{"compound": "MgSc3Co2", "space_group": "P4/mmm", "method": "DFT (PBEsol)", "remark": "doubtful: two programs disagree under PBEsol", "magnetic moment per atom [μB per atom]": 0.12}
{"compound": "Ta₂Ru₂RhCo₃ intermetallic", "space_group": "C2/m, No. 12", "method": "PBEsol+DMFT", "maximum PM-phase persistent d-shell moment [μ_B]": 0.338, "maximum equal-time d-shell moment [μ_B]": 1.515, "mass enhancement m*/m": 1.416}
{"compound": "L12 MnPt₃", "method": "PBEsol+DMFT", "maximum PM-phase persistent d-shell moment [μ_B]": 3.956, "maximum equal-time d-shell moment [μ_B]": 4.062}
{"compound": "Sr₂RuGa intermetallic", "space_group": "R3m, No. 160", "method": "WC", "calculated bandgap energy [eV]": 0.00}
{"compound": "GaInO₈Sb₂", "space_group": "P1̄, No. 2", "method": "r2SCAN meta-GGA", "lowest zone-center optical phonon frequency (negative if imaginary) [cm⁻¹]": 113.9}
{"compound": "Ba3Zr2SnO9", "space_group": "P-3m1", "method": "PET-OMAD-S (machine-learned potential)", "compression modulus [GPa]": 152}
{"compound": "MgSrAu2Zn2", "space_group": "P-3m1", "method": "DFT (PBEsol)", "ρ(300 K) [micro-ohm cm]": 11.0}
{"compound": "B₂GaN₂P", "space_group": "I4̄m2, No. 119", "method": "DFT (PBEsol)", "vt (polycrystal) [km/s]": 6.131, "Debye characteristic temperature from elastic data [K]": 949.4}
{"compound": "beta-zirconium monosilicide", "system": "uniaxial strain ε = -1.2% along [010]", "method": "r2SCAN meta-GGA", "lowest zone-center optical phonon frequency (negative if imaginary) [cm⁻¹]": 159.4}
{"compound": "Ga4In2PSb5", "space_group": "P3m1", "system": "+1.2% biaxial strain in the (11-20) plane", "method": "DFT (PBEsol)", "lowest zone-center optical phonon frequency (negative if imaginary) [cm⁻¹]": 25.66}
{"compound": "NaPt2Se3", "space_group": "R-3m", "method": "DFT (PBEsol)", "volume per atom [Å3/atom]": 22.7}
{"compound": "In5AlAs2Sb4", "space_group": "P3m1", "system": "-2% biaxial strain in the (0001) plane", "method": "r2SCAN meta-GGA", "remark": "without LO-TO splitting", "highest-frequency Γ mode without LO–TO splitting [cm⁻¹]": 346}
{"compound": "GaSb4P2As3", "space_group": "I-4m2", "method": "DFT (PBEsol)", "electronic density of states near the Fermi level (within about 0.2 eV) [states/eV per atom]": 0.340}
{"compound": "zinc-blende cadmium selenide", "experimental value": "CdSe (P63mc): thermal conductivity = 9 W/(m K) (300 K, approximate)", "method": "PET-OMat-S+D3(BJ) (machine-learned potential)", "lattice thermal conductivity (κxx + κyy + κzz)/3 at 300 K [W/m-K]": 8.756, "isotropic average of the lattice thermal conductivity tensor at 300 K in the absence of isotopic disorder [W/m-K]": 9.072}
{"compound": "TaPt2Cu", "space_group": "Pmmm", "method": "MACE-MPA-0 (machine-learned potential)", "lowest zone-center optical phonon frequency (negative if imaginary) [cm⁻¹]": 89.02}
{"compound": "YTi₂Al₆ intermetallic", "space_group": "P6/mmm, No. 191", "method": "DFT-LDA", "volume per atom [Å3/atom]": 16.8}